Relaxed structures from a DFT study of Al at the coincidence interface of Ir(111) with TiN(001)

They can include metastable forms and reference structures, such as a clean host or a free molecule. Learned potentials proposed many of the starting structures, and made any amorphous part.

A periodic cell (AlIr95N44Ti44), relaxed in r2SCAN with the first 38 atoms held:
184
Lattice="-2.7187 9.4178 0 -10.8748 0 0 0.2571 1.3973 22.3014" pbc="T T T"
N -5.937 3.401 18.472
N -7.629 5.966 18.516
N -6.96 10.257 18.512
N -11.836 6.86 18.606
N -2.69 9.404 18.612
N -8.371 1.734 18.723
N -9.361 8.602 18.7
Ti -6.284 1.342 18.767
Ti -10.405 1.964 18.813
N -1.811 2.458 18.809
Ti -3.92 2.897 18.772
Ti -7.946 3.894 18.773
N -10.057 4.355 18.791
Ti -1.383 4.905 18.84
N -3.48 5.051 18.765
Ti -5.589 5.459 18.767
Ti -9.641 6.406 18.839
Ti -3.129 7.415 18.84
N -5.197 7.61 18.753
Ti -7.311 8.134 18.844
Ti -11.398 8.884 18.81
Ti -4.929 9.83 18.854
Ir -3.888 4.589 20.838
Ir -7.953 2.192 20.867
Ir -2.466 2.212 20.887
Ir -9.377 4.56 20.905
Ir -5.247 6.966 20.889
Ir -9.305 9.245 20.907
Ir -5.199 2.216 21.119
Ir -6.604 4.586 21.119
Ir -7.972 6.931 21.127
Ir -6.56 9.273 21.144
Ir -10.712 6.916 21.18
Ir -2.5 6.92 21.243
Ir -12.048 9.262 21.243
Ir -3.856 9.263 21.194
Ir -10.679 2.202 21.27
Ir -1.155 4.558 21.277
Ir -8.269 2.355 0.947
Ir -9.62 9.417 0.934
Ir -5.51 2.385 0.98
Ir -2.815 2.363 1.038
Ir -9.619 4.713 1.036
Ir -6.869 4.728 0.993
Ir -4.18 4.733 1.007
Ir -8.253 7.074 1.011
Ir -5.517 7.098 1.04
Ir -6.87 9.466 1.005
Ir -10.941 2.376 1.125
Ir -1.429 4.713 1.14
Ir -10.955 7.095 1.088
Ir -2.79 7.065 1.133
Ir -4.161 9.43 1.096
Ir -12.309 9.45 1.109
Ir -6.884 1.588 3.202
Ir -4.188 1.59 3.234
Ir -8.231 3.938 3.213
Ir -5.537 3.938 3.213
Ir -6.892 6.295 3.21
Ir -8.251 8.657 3.199
Ir -9.574 1.599 3.296
Ir -1.449 1.585 3.263
Ir -10.931 3.948 3.305
Ir -2.824 3.932 3.26
Ir -12.296 6.294 3.294
Ir -9.588 6.304 3.264
Ir -4.188 6.284 3.256
Ir -5.548 8.65 3.252
Ir -2.788 8.649 3.282
Ir -10.94 8.662 3.274
Ir -2.811 0.805 5.432
Ir -4.187 3.158 5.449
Ir -2.799 5.511 5.442
Ir -6.91 7.875 5.44
Ir -4.167 7.861 5.429
Ir -8.23 0.805 5.524
Ir -5.556 0.812 5.466
Ir -0.074 0.809 5.471
Ir -9.581 3.158 5.503
Ir -6.903 3.154 5.481
Ir -1.439 3.164 5.459
Ir -10.942 5.524 5.521
Ir -8.253 5.509 5.49
Ir -5.555 5.511 5.452
Ir -12.311 7.883 5.484
Ir -9.604 7.869 5.506
Ir -2.804 2.371 7.622
Ir -4.169 4.738 7.616
Ir -5.548 7.104 7.611
Ir -2.807 7.086 7.627
Ir -4.17 9.422 7.619
Ir -6.9 9.46 7.619
Ir -10.954 2.387 7.651
Ir -5.539 2.388 7.685
Ir -6.899 4.73 7.691
Ir -1.444 4.735 7.657
Ir -8.26 7.068 7.71
Ir -12.318 9.445 7.715
Ir -8.217 2.375 7.819
Ir -9.575 4.732 7.781
Ir -10.956 7.098 7.78
Ir -9.601 9.429 7.764
Ir -4.147 1.568 9.836
Ir -1.438 1.588 9.837
Ir -2.789 3.931 9.836
Ir -4.187 6.299 9.828
Ir -5.569 8.641 9.811
Ir -9.653 1.576 9.911
Ir -11.013 3.925 9.873
Ir -5.496 3.958 9.852
Ir -6.854 6.293 9.876
Ir -1.537 6.264 9.868
Ir -8.254 8.649 9.906
Ir -2.866 8.638 9.851
Al -9.665 6.314 10.136
Ir -6.832 1.552 10.176
Ir -11.026 8.628 10.191
Ir -8.274 3.969 10.262
Ti -1.741 2.667 12.14
Ti -3.433 5.129 12.106
Ti -5.125 7.572 12.117
Ti -6.802 10.091 12.247
N -6.326 1.284 12.317
Ti -8.464 1.719 12.278
Ti -5.837 3.326 12.272
Ti -10.19 4.247 12.325
Ti -7.604 5.966 12.301
N -9.73 6.381 12.348
Ti -11.911 6.861 12.3
Ti -9.359 8.536 12.293
N -11.465 8.951 12.332
Ti -2.793 9.542 12.267
N -8.037 3.839 12.372
N -7.208 8.063 12.533
N -4.798 9.816 12.542
N -10.558 2.19 12.56
N -3.809 3 12.558
N -1.385 4.695 12.609
N -5.503 5.533 12.561
N -3.081 7.221 12.572
Ti -6.304 1.256 14.439
N -8.405 1.7 14.449
N -5.919 3.397 14.433
N -7.643 5.962 14.447
N -9.379 8.542 14.436
N -6.902 10.245 14.436
Ti -10.521 2.118 14.542
Ti -3.762 2.947 14.474
Ti -8.05 3.849 14.451
N -10.132 4.281 14.525
Ti -1.357 4.731 14.541
Ti -5.514 5.51 14.479
Ti -9.756 6.418 14.479
N -11.854 6.838 14.473
Ti -3.082 7.299 14.498
Ti -7.262 8.091 14.468
Ti -11.491 8.965 14.472
N -2.707 9.407 14.468
Ti -4.803 9.831 14.5
N -1.732 2.547 14.589
N -3.442 5.109 14.596
N -5.163 7.675 14.556
Ti -5.923 3.374 16.54
N -6.306 1.271 16.57
Ti -8.39 1.693 16.579
N -3.818 2.973 16.635
N -8.034 3.833 16.578
N -5.533 5.547 16.634
Ti -7.668 6.018 16.576
N -9.742 6.419 16.629
Ti -11.815 6.874 16.61
N -7.275 8.11 16.635
Ti -9.369 8.578 16.56
N -11.466 8.986 16.609
Ti -2.725 9.403 16.622
Ti -6.913 10.2 16.579
N -10.506 2.142 16.7
Ti -1.719 2.554 16.745
Ti -10.129 4.263 16.677
N -1.344 4.681 16.724
Ti -3.445 5.134 16.693
N -3.091 7.254 16.683
Ti -5.183 7.667 16.662
N -4.819 9.808 16.672

A periodic cell (AlIr95N44Ti44), relaxed in r2SCAN with the first 38 atoms held:
184
Lattice="-2.7187 9.4178 0 -10.8748 0 0 0.2571 1.3973 22.3014" pbc="T T T"
N -5.937 3.401 18.472
N -7.629 5.966 18.516
N -6.96 10.257 18.512
N -11.836 6.86 18.606
N -2.69 9.404 18.612
N -8.371 1.734 18.723
N -9.361 8.602 18.7
Ti -6.284 1.342 18.767
Ti -10.405 1.964 18.813
N -1.811 2.458 18.809
Ti -3.92 2.897 18.772
Ti -7.946 3.894 18.773
N -10.057 4.355 18.791
Ti -1.383 4.905 18.84
N -3.48 5.051 18.765
Ti -5.589 5.459 18.767
Ti -9.641 6.406 18.839
Ti -3.129 7.415 18.84
N -5.197 7.61 18.753
Ti -7.311 8.134 18.844
Ti -11.398 8.884 18.81
Ti -4.929 9.83 18.854
Ir -3.888 4.589 20.838
Ir -7.953 2.192 20.867
Ir -2.466 2.212 20.887
Ir -9.377 4.56 20.905
Ir -5.247 6.966 20.889
Ir -9.305 9.245 20.907
Ir -5.199 2.216 21.119
Ir -6.604 4.586 21.119
Ir -7.972 6.931 21.127
Ir -6.56 9.273 21.144
Ir -10.712 6.916 21.18
Ir -2.5 6.92 21.243
Ir -12.048 9.262 21.243
Ir -3.856 9.263 21.194
Ir -10.679 2.202 21.27
Ir -1.155 4.558 21.277
Ir -8.261 2.352 0.949
Ir -9.612 9.412 0.935
Ir -5.504 2.383 0.979
Ir -2.808 2.36 1.039
Ir -9.612 4.711 1.037
Ir -6.863 4.726 0.993
Ir -4.173 4.73 1.01
Ir -8.244 7.071 1.011
Ir -5.509 7.097 1.041
Ir -6.863 9.465 1.004
Ir -10.933 2.375 1.123
Ir -1.423 4.71 1.139
Ir -10.95 7.092 1.089
Ir -2.784 7.06 1.137
Ir -12.301 9.446 1.105
Ir -4.154 9.427 1.092
Ir -6.874 1.582 3.202
Ir -4.176 1.583 3.234
Ir -8.222 3.934 3.221
Ir -5.527 3.932 3.21
Ir -6.882 6.293 3.212
Ir -8.238 8.653 3.2
Ir -9.564 1.593 3.288
Ir -1.437 1.578 3.265
Ir -10.92 3.94 3.305
Ir -2.814 3.925 3.258
Ir -12.281 6.291 3.298
Ir -9.575 6.3 3.259
Ir -4.179 6.281 3.259
Ir -5.535 8.647 3.253
Ir -2.78 8.647 3.279
Ir -10.93 8.66 3.279
Ir -2.802 0.797 5.436
Ir -5.534 5.507 5.437
Ir -2.786 5.505 5.436
Ir -4.149 7.857 5.432
Ir -10.93 0.807 5.471
Ir -8.214 0.793 5.506
Ir -5.542 0.804 5.469
Ir -6.886 3.15 5.476
Ir -9.566 3.158 5.515
Ir -4.174 3.153 5.45
Ir -1.427 3.157 5.457
Ir -10.934 5.522 5.505
Ir -8.238 5.501 5.493
Ir -12.29 7.869 5.498
Ir -9.588 7.861 5.508
Ir -6.902 7.866 5.456
Ir -2.789 2.366 7.62
Ir -4.157 4.737 7.611
Ir -1.426 4.73 7.644
Ir -5.523 7.087 7.61
Ir -2.794 7.068 7.636
Ir -4.149 9.42 7.616
Ir -6.886 9.454 7.629
Ir -10.936 2.379 7.662
Ir -5.523 2.384 7.68
Ir -6.886 4.707 7.696
Ir -8.235 7.058 7.707
Ir -12.301 9.438 7.699
Ir -8.199 2.367 7.792
Ir -9.57 4.736 7.782
Ir -10.938 7.092 7.794
Ir -9.592 9.422 7.788
Ir -4.131 1.566 9.833
Ir -1.413 1.571 9.834
Ir -2.764 3.929 9.837
Ir -4.174 6.292 9.819
Ir -5.539 8.629 9.818
Ir -9.617 1.571 9.904
Ir -10.997 3.897 9.876
Ir -5.443 3.931 9.854
Ir -12.375 6.255 9.866
Ir -6.853 6.304 9.865
Ir -8.212 8.621 9.92
Ir -2.849 8.641 9.857
Al -8.156 3.907 10.145
Ir -6.821 1.574 10.195
Ir -11.019 8.653 10.161
Ir -9.583 6.212 10.265
Ti -1.754 2.665 12.129
Ti -3.447 5.117 12.105
Ti -5.135 7.568 12.13
Ti -6.812 10.095 12.242
N -6.335 1.29 12.319
Ti -8.471 1.729 12.307
Ti -5.862 3.35 12.276
N -8.078 3.847 12.345
Ti -10.217 4.257 12.306
Ti -7.627 5.989 12.318
Ti -11.94 6.883 12.289
Ti -9.37 8.539 12.269
N -11.477 8.949 12.328
Ti -2.802 9.55 12.263
N -9.757 6.408 12.376
N -7.235 8.056 12.515
N -4.809 9.823 12.542
N -10.582 2.188 12.579
N -3.818 3.003 12.557
N -1.388 4.7 12.6
N -5.51 5.539 12.564
N -3.088 7.222 12.573
Ti -6.308 1.267 14.429
N -5.932 3.402 14.43
N -7.654 5.962 14.447
N -9.388 8.551 14.435
N -6.912 10.247 14.434
N -8.414 1.703 14.452
Ti -10.534 2.123 14.538
Ti -3.772 2.946 14.471
Ti -8.064 3.848 14.468
N -10.142 4.284 14.526
Ti -1.362 4.736 14.542
Ti -5.524 5.504 14.478
Ti -9.767 6.41 14.462
N -11.864 6.841 14.475
Ti -3.098 7.302 14.5
N -5.172 7.678 14.549
Ti -7.272 8.104 14.473
Ti -11.495 8.972 14.477
N -2.717 9.41 14.471
Ti -4.81 9.833 14.499
N -1.741 2.548 14.594
N -3.453 5.111 14.594
Ti -5.934 3.378 16.54
N -6.31 1.27 16.566
Ti -8.393 1.705 16.571
N -3.821 2.974 16.636
N -8.039 3.834 16.599
N -5.54 5.548 16.633
Ti -7.667 6.013 16.571
N -9.747 6.424 16.606
Ti -11.83 6.877 16.613
N -7.282 8.112 16.632
Ti -9.376 8.582 16.567
N -11.47 8.985 16.612
Ti -2.727 9.401 16.622
Ti -6.916 10.203 16.579
N -10.511 2.146 16.703
Ti -1.726 2.559 16.747
Ti -10.132 4.256 16.682
N -1.351 4.681 16.723
Ti -3.449 5.13 16.691
N -3.093 7.255 16.681
Ti -5.19 7.668 16.66
N -4.823 9.809 16.671

A periodic cell (AlIr95N44Ti44), relaxed in r2SCAN with the first 38 atoms held:
184
Lattice="-2.7187 9.4178 0 -10.8748 0 0 0.2571 1.3973 22.3014" pbc="T T T"
N -5.937 3.401 18.472
N -7.629 5.966 18.516
N -6.96 10.257 18.512
N -11.836 6.86 18.606
N -2.69 9.404 18.612
N -8.371 1.734 18.723
N -9.361 8.602 18.7
Ti -6.284 1.342 18.767
Ti -10.405 1.964 18.813
N -1.811 2.458 18.809
Ti -3.92 2.897 18.772
Ti -7.946 3.894 18.773
N -10.057 4.355 18.791
Ti -1.383 4.905 18.84
N -3.48 5.051 18.765
Ti -5.589 5.459 18.767
Ti -9.641 6.406 18.839
Ti -3.129 7.415 18.84
N -5.197 7.61 18.753
Ti -7.311 8.134 18.844
Ti -11.398 8.884 18.81
Ti -4.929 9.83 18.854
Ir -3.888 4.589 20.838
Ir -7.953 2.192 20.867
Ir -2.466 2.212 20.887
Ir -9.377 4.56 20.905
Ir -5.247 6.966 20.889
Ir -9.305 9.245 20.907
Ir -5.199 2.216 21.119
Ir -6.604 4.586 21.119
Ir -7.972 6.931 21.127
Ir -6.56 9.273 21.144
Ir -10.712 6.916 21.18
Ir -2.5 6.92 21.243
Ir -12.048 9.262 21.243
Ir -3.856 9.263 21.194
Ir -10.679 2.202 21.27
Ir -1.155 4.558 21.277
Ir -8.267 2.355 0.947
Ir -9.618 9.416 0.932
Ir -5.507 2.385 0.977
Ir -2.811 2.361 1.045
Ir -9.616 4.712 1.033
Ir -6.866 4.727 0.992
Ir -4.177 4.732 1.008
Ir -8.25 7.073 1.008
Ir -5.515 7.098 1.039
Ir -6.868 9.465 1.002
Ir -10.938 2.377 1.125
Ir -1.426 4.711 1.139
Ir -10.954 7.093 1.087
Ir -2.788 7.063 1.13
Ir -12.306 9.45 1.106
Ir -4.159 9.431 1.092
Ir -6.884 1.585 3.198
Ir -4.187 1.587 3.231
Ir -8.229 3.938 3.215
Ir -5.536 3.939 3.211
Ir -6.891 6.296 3.211
Ir -5.544 8.646 3.248
Ir -8.249 8.654 3.197
Ir -9.569 1.597 3.293
Ir -1.444 1.582 3.261
Ir -10.927 3.947 3.31
Ir -2.825 3.932 3.257
Ir -12.295 6.293 3.291
Ir -9.585 6.301 3.255
Ir -4.186 6.285 3.256
Ir -2.788 8.647 3.276
Ir -10.941 8.659 3.275
Ir -5.541 0.815 5.437
Ir -2.814 0.8 5.428
Ir -4.182 3.156 5.447
Ir -5.553 5.507 5.45
Ir -2.798 5.508 5.44
Ir -4.162 7.86 5.431
Ir -8.225 0.804 5.52
Ir -0.081 0.815 5.453
Ir -9.577 3.159 5.523
Ir -6.9 3.151 5.478
Ir -1.442 3.157 5.452
Ir -10.941 5.509 5.501
Ir -8.249 5.505 5.49
Ir -12.302 7.877 5.492
Ir -9.6 7.866 5.503
Ir -6.915 7.871 5.454
Ir -2.799 2.363 7.622
Ir -4.164 4.732 7.612
Ir -1.439 4.73 7.644
Ir -5.539 7.095 7.612
Ir -2.802 7.076 7.636
Ir -4.165 9.426 7.607
Ir -6.903 9.469 7.618
Ir -10.957 2.378 7.657
Ir -5.532 2.383 7.671
Ir -6.897 4.716 7.699
Ir -8.255 7.073 7.712
Ir -12.316 9.439 7.695
Ir -8.211 2.367 7.822
Ir -9.576 4.73 7.798
Ir -10.945 7.074 7.76
Ir -9.592 9.424 7.754
Ir -4.149 1.573 9.829
Ir -1.422 1.578 9.834
Ir -2.793 3.942 9.834
Ir -4.182 6.284 9.822
Ir -5.562 8.642 9.817
Ir -9.636 1.556 9.908
Ir -11.02 3.925 9.878
Ir -5.485 3.945 9.852
Ir -6.872 6.296 9.864
Ir -1.533 6.274 9.869
Ir -8.195 8.644 9.902
Ir -2.899 8.628 9.851
Al -11.082 8.677 9.921
Ir -6.879 1.5 10.205
Ir -8.242 3.905 10.246
Ir -9.702 6.418 10.295
Ti -1.736 2.661 12.136
Ti -3.437 5.12 12.108
Ti -5.114 7.578 12.118
Ti -6.801 10.097 12.237
N -6.328 1.284 12.324
Ti -8.475 1.692 12.294
Ti -5.855 3.333 12.274
Ti -10.193 4.244 12.285
Ti -7.619 5.988 12.286
Ti -11.925 6.87 12.325
Ti -9.388 8.57 12.323
Ti -2.754 9.525 12.252
N -8.048 3.853 12.367
N -9.743 6.396 12.391
N -11.466 8.939 12.419
N -7.222 8.06 12.516
N -4.794 9.819 12.543
N -10.555 2.192 12.571
N -3.809 3.001 12.556
N -1.379 4.7 12.602
N -5.515 5.538 12.559
N -3.083 7.217 12.584
Ti -6.307 1.272 14.445
N -5.924 3.399 14.429
N -7.647 5.965 14.449
N -9.378 8.549 14.442
N -6.904 10.245 14.434
N -8.408 1.703 14.461
Ti -10.53 2.125 14.545
Ti -3.763 2.94 14.469
Ti -8.06 3.851 14.45
N -10.135 4.285 14.527
Ti -1.356 4.732 14.542
Ti -5.519 5.504 14.472
Ti -9.757 6.408 14.459
N -11.861 6.835 14.486
Ti -3.098 7.299 14.507
Ti -7.259 8.111 14.464
Ti -11.503 8.973 14.494
N -2.713 9.409 14.479
Ti -4.796 9.832 14.49
N -1.732 2.547 14.588
N -3.448 5.109 14.595
N -5.165 7.678 14.552
Ti -5.926 3.378 16.54
N -6.305 1.272 16.572
Ti -8.392 1.691 16.584
N -3.818 2.975 16.636
N -8.036 3.836 16.578
N -5.539 5.549 16.633
Ti -7.661 6.026 16.579
N -9.742 6.423 16.606
Ti -11.825 6.879 16.616
N -7.275 8.11 16.632
Ti -9.372 8.587 16.564
N -11.467 8.987 16.636
Ti -2.723 9.407 16.629
Ti -6.91 10.202 16.582
N -10.506 2.145 16.703
Ti -1.723 2.558 16.748
Ti -10.133 4.252 16.688
N -1.346 4.68 16.724
Ti -3.446 5.126 16.692
N -3.092 7.254 16.685
Ti -5.186 7.667 16.663
N -4.82 9.809 16.672

A periodic cell (AlIr95N44Ti44), relaxed in r2SCAN with the first 38 atoms held:
184
Lattice="-2.7187 9.4178 0 -10.8748 0 0 0.2571 1.3973 22.3014" pbc="T T T"
N -5.937 3.401 18.472
N -7.629 5.966 18.516
N -6.96 10.257 18.512
N -11.836 6.86 18.606
N -2.69 9.404 18.612
N -8.371 1.734 18.723
N -9.361 8.602 18.7
Ti -6.284 1.342 18.767
Ti -10.405 1.964 18.813
N -1.811 2.458 18.809
Ti -3.92 2.897 18.772
Ti -7.946 3.894 18.773
N -10.057 4.355 18.791
Ti -1.383 4.905 18.84
N -3.48 5.051 18.765
Ti -5.589 5.459 18.767
Ti -9.641 6.406 18.839
Ti -3.129 7.415 18.84
N -5.197 7.61 18.753
Ti -7.311 8.134 18.844
Ti -11.398 8.884 18.81
Ti -4.929 9.83 18.854
Ir -3.888 4.589 20.838
Ir -7.953 2.192 20.867
Ir -2.466 2.212 20.887
Ir -9.377 4.56 20.905
Ir -5.247 6.966 20.889
Ir -9.305 9.245 20.907
Ir -5.199 2.216 21.119
Ir -6.604 4.586 21.119
Ir -7.972 6.931 21.127
Ir -6.56 9.273 21.144
Ir -10.712 6.916 21.18
Ir -2.5 6.92 21.243
Ir -12.048 9.262 21.243
Ir -3.856 9.263 21.194
Ir -10.679 2.202 21.27
Ir -1.155 4.558 21.277
Ir -8.267 2.357 0.939
Ir -9.616 9.417 0.942
Ir -5.508 2.387 0.977
Ir -2.814 2.363 1.047
Ir -9.615 4.721 1.047
Ir -6.865 4.727 0.993
Ir -4.177 4.734 1.011
Ir -8.249 7.075 1.009
Ir -5.515 7.098 1.042
Ir -6.867 9.465 1.001
Ir -10.93 2.374 1.131
Ir -1.426 4.713 1.141
Ir -10.953 7.095 1.085
Ir -2.786 7.063 1.134
Ir -12.304 9.449 1.104
Ir -4.156 9.427 1.093
Ir -6.884 1.583 3.203
Ir -4.178 1.591 3.224
Ir -8.229 3.932 3.22
Ir -5.536 3.936 3.215
Ir -6.89 6.295 3.215
Ir -8.249 8.655 3.206
Ir -9.573 1.595 3.293
Ir -1.442 1.583 3.262
Ir -10.931 3.944 3.312
Ir -2.819 3.935 3.261
Ir -12.29 6.296 3.3
Ir -9.585 6.292 3.254
Ir -4.185 6.285 3.26
Ir -5.544 8.649 3.252
Ir -2.784 8.648 3.284
Ir -10.936 8.658 3.277
Ir -2.813 0.803 5.429
Ir -4.182 3.154 5.443
Ir -2.789 5.509 5.444
Ir -4.16 7.86 5.434
Ir -10.937 0.809 5.475
Ir -8.213 0.799 5.523
Ir -5.549 0.806 5.455
Ir -6.901 3.138 5.485
Ir -9.577 3.162 5.526
Ir -1.435 3.153 5.46
Ir -10.936 5.522 5.53
Ir -8.251 5.499 5.494
Ir -5.552 5.504 5.451
Ir -12.286 7.881 5.511
Ir -9.595 7.868 5.503
Ir -6.919 7.874 5.457
Ir -2.807 2.373 7.618
Ir -4.166 4.738 7.614
Ir -5.542 7.098 7.61
Ir -2.808 7.068 7.636
Ir -4.169 9.42 7.617
Ir -6.898 9.467 7.61
Ir -10.948 2.377 7.66
Ir -5.536 2.39 7.67
Ir -6.892 4.71 7.698
Ir -1.451 4.723 7.653
Ir -8.246 7.07 7.695
Ir -12.315 9.433 7.718
Ir -8.196 2.345 7.828
Ir -9.576 4.752 7.811
Ir -10.932 7.109 7.812
Al -9.615 9.429 7.875
Ir -4.165 1.557 9.82
Ir -1.447 1.582 9.831
Ir -2.8 3.936 9.833
Ir -4.195 6.296 9.819
Ir -5.578 8.639 9.816
Ir -9.651 1.552 9.906
Ir -11.025 3.907 9.866
Ir -5.487 3.952 9.855
Ir -6.867 6.302 9.857
Ir -1.538 6.263 9.872
Ir -2.895 8.641 9.857
Ir -8.245 8.656 9.902
Ir -6.848 1.587 10.183
Ir -8.263 3.916 10.236
Ir -9.653 6.304 10.248
Ir -11.097 8.621 10.198
Ti -1.74 2.672 12.137
Ti -3.439 5.127 12.105
Ti -5.129 7.571 12.121
Ti -6.809 10.09 12.234
N -6.326 1.275 12.329
Ti -8.469 1.721 12.289
Ti -5.845 3.329 12.276
Ti -10.193 4.251 12.285
Ti -7.622 5.975 12.284
Ti -11.921 6.866 12.302
Ti -9.37 8.548 12.253
Ti -2.792 9.545 12.267
N -8.051 3.849 12.368
N -9.744 6.399 12.376
N -11.471 8.962 12.351
N -7.228 8.052 12.52
N -4.801 9.819 12.54
N -10.56 2.196 12.561
N -3.812 2.998 12.552
N -1.377 4.706 12.597
N -5.515 5.533 12.555
N -3.083 7.221 12.573
Ti -6.305 1.256 14.438
N -5.922 3.399 14.429
N -7.648 5.961 14.446
N -9.382 8.548 14.435
N -6.905 10.244 14.433
N -8.408 1.703 14.452
Ti -10.528 2.12 14.54
Ti -3.764 2.943 14.469
Ti -8.06 3.852 14.456
N -10.134 4.286 14.523
Ti -1.358 4.736 14.54
Ti -5.516 5.505 14.473
Ti -9.758 6.415 14.465
N -11.859 6.84 14.475
Ti -3.091 7.305 14.497
N -5.167 7.678 14.548
Ti -7.258 8.102 14.463
Ti -11.493 8.969 14.477
N -2.712 9.412 14.469
Ti -4.807 9.833 14.494
N -1.734 2.549 14.584
N -3.447 5.109 14.59
Ti -5.925 3.375 16.539
N -6.306 1.27 16.571
Ti -8.39 1.694 16.576
N -3.819 2.974 16.634
N -8.036 3.834 16.578
N -5.538 5.549 16.631
Ti -7.662 6.025 16.577
N -9.743 6.425 16.607
Ti -11.825 6.877 16.612
N -7.279 8.11 16.63
Ti -9.371 8.586 16.571
N -11.467 8.987 16.613
Ti -2.727 9.406 16.622
Ti -6.913 10.201 16.579
N -10.508 2.146 16.7
Ti -1.723 2.559 16.744
Ti -10.134 4.254 16.683
N -1.346 4.682 16.722
Ti -3.446 5.13 16.689
N -3.092 7.255 16.681
Ti -5.183 7.665 16.661
N -4.82 9.809 16.67

A periodic cell (AlIr95N44Ti44), relaxed in r2SCAN with the first 38 atoms held:
184
Lattice="-2.7187 9.4178 0 -10.8748 0 0 0.2571 1.3973 22.3014" pbc="T T T"
N -5.937 3.401 18.472
N -7.629 5.966 18.516
N -6.96 10.257 18.512
N -11.836 6.86 18.606
N -2.69 9.404 18.612
N -8.371 1.734 18.723
N -9.361 8.602 18.7
Ti -6.284 1.342 18.767
Ti -10.405 1.964 18.813
N -1.811 2.458 18.809
Ti -3.92 2.897 18.772
Ti -7.946 3.894 18.773
N -10.057 4.355 18.791
Ti -1.383 4.905 18.84
N -3.48 5.051 18.765
Ti -5.589 5.459 18.767
Ti -9.641 6.406 18.839
Ti -3.129 7.415 18.84
N -5.197 7.61 18.753
Ti -7.311 8.134 18.844
Ti -11.398 8.884 18.81
Ti -4.929 9.83 18.854
Ir -3.888 4.589 20.838
Ir -7.953 2.192 20.867
Ir -2.466 2.212 20.887
Ir -9.377 4.56 20.905
Ir -5.247 6.966 20.889
Ir -9.305 9.245 20.907
Ir -5.199 2.216 21.119
Ir -6.604 4.586 21.119
Ir -7.972 6.931 21.127
Ir -6.56 9.273 21.144
Ir -10.712 6.916 21.18
Ir -2.5 6.92 21.243
Ir -12.048 9.262 21.243
Ir -3.856 9.263 21.194
Ir -10.679 2.202 21.27
Ir -1.155 4.558 21.277
Ir -8.267 2.353 0.949
Ir -9.617 9.413 0.933
Ir -5.51 2.383 0.98
Ir -2.813 2.36 1.036
Ir -9.618 4.714 1.037
Ir -6.865 4.727 0.991
Ir -4.176 4.731 1.007
Ir -8.249 7.071 1.01
Ir -5.514 7.096 1.039
Ir -6.869 9.463 1.004
Ir -10.939 2.375 1.123
Ir -1.428 4.708 1.143
Ir -10.954 7.091 1.087
Ir -2.788 7.061 1.132
Ir -12.306 9.447 1.104
Ir -4.16 9.428 1.09
Ir -6.883 1.582 3.207
Ir -4.184 1.583 3.229
Ir -8.228 3.936 3.212
Ir -5.536 3.934 3.21
Ir -6.886 6.293 3.209
Ir -8.246 8.652 3.201
Ir -9.572 1.591 3.287
Ir -1.443 1.578 3.262
Ir -10.925 3.944 3.308
Ir -2.823 3.928 3.256
Ir -12.292 6.292 3.295
Ir -9.583 6.302 3.263
Ir -4.184 6.283 3.259
Ir -5.541 8.646 3.25
Ir -2.788 8.645 3.279
Ir -10.94 8.656 3.268
Ir -2.814 0.799 5.432
Ir -4.173 3.156 5.429
Ir -2.793 5.506 5.44
Ir -4.163 7.854 5.434
Ir -10.943 0.806 5.469
Ir -8.225 0.797 5.513
Ir -5.549 0.807 5.459
Ir -6.898 3.147 5.477
Ir -9.586 3.164 5.493
Ir -1.436 3.161 5.45
Ir -10.936 5.52 5.529
Ir -8.245 5.497 5.489
Ir -5.55 5.502 5.451
Ir -12.297 7.873 5.498
Ir -9.595 7.853 5.483
Ir -6.912 7.865 5.457
Ir -10.951 2.384 7.649
Ir -2.803 2.372 7.609
Ir -4.163 4.727 7.609
Ir -5.538 7.089 7.615
Ir -2.8 7.073 7.635
Ir -4.171 9.419 7.613
Ir -6.902 9.459 7.627
Ir -5.535 2.381 7.675
Ir -6.89 4.703 7.695
Ir -1.445 4.723 7.65
Ir -8.259 7.061 7.717
Ir -12.319 9.442 7.705
Ir -9.606 9.419 7.746
Ir -8.228 2.378 7.783
Ir -9.576 4.736 7.798
Ir -10.948 7.094 7.795
Ir -4.108 1.562 9.826
Ir -1.426 1.577 9.832
Ir -2.792 3.937 9.828
Ir -4.178 6.288 9.824
Ir -5.567 8.627 9.816
Ir -9.676 1.542 9.893
Al -6.761 1.542 9.934
Ir -11.001 3.901 9.87
Ir -5.472 3.962 9.861
Ir -6.857 6.278 9.873
Ir -1.522 6.269 9.874
Ir -2.87 8.633 9.854
Ir -8.225 8.658 9.904
Ir -9.635 6.291 10.241
Ir -11.006 8.698 10.199
Ir -8.175 3.769 10.291
Ti -1.758 2.661 12.136
Ti -3.438 5.131 12.105
Ti -5.135 7.579 12.126
Ti -2.796 9.554 12.246
Ti -6.846 10.12 12.24
Ti -8.444 1.692 12.335
Ti -5.853 3.347 12.3
Ti -10.197 4.244 12.274
Ti -7.624 5.991 12.286
Ti -11.92 6.877 12.297
Ti -9.355 8.573 12.277
N -11.474 8.958 12.332
N -6.345 1.303 12.395
N -8.045 3.853 12.386
N -9.745 6.395 12.367
N -7.237 8.059 12.526
N -4.811 9.827 12.542
N -10.566 2.193 12.564
N -3.814 3.008 12.564
N -1.374 4.699 12.598
N -5.508 5.541 12.563
N -3.084 7.224 12.574
N -5.922 3.406 14.441
Ti -8.061 3.857 14.448
N -7.648 5.965 14.45
N -9.384 8.548 14.442
N -6.905 10.25 14.443
Ti -6.298 1.259 14.458
N -8.413 1.703 14.459
Ti -10.531 2.12 14.536
Ti -3.759 2.948 14.478
N -10.135 4.285 14.526
Ti -1.356 4.742 14.537
Ti -5.519 5.51 14.479
Ti -9.758 6.413 14.46
N -11.857 6.842 14.472
Ti -3.094 7.309 14.496
N -5.169 7.683 14.548
Ti -7.259 8.108 14.471
Ti -11.494 8.962 14.484
N -2.713 9.413 14.468
Ti -4.808 9.833 14.489
N -1.736 2.55 14.589
N -3.445 5.112 14.595
Ti -5.926 3.375 16.542
N -6.309 1.272 16.593
Ti -8.393 1.691 16.576
N -3.819 2.977 16.638
N -8.038 3.836 16.577
N -5.537 5.552 16.634
Ti -7.666 6.028 16.579
N -9.743 6.424 16.606
Ti -11.824 6.877 16.611
N -7.279 8.111 16.634
Ti -9.37 8.589 16.572
N -11.47 8.987 16.612
Ti -2.729 9.406 16.625
Ti -6.915 10.201 16.584
N -10.51 2.147 16.701
Ti -1.722 2.561 16.747
Ti -10.137 4.252 16.688
N -1.345 4.681 16.722
Ti -3.444 5.135 16.691
N -3.092 7.257 16.681
Ti -5.184 7.667 16.663
N -4.821 9.81 16.672
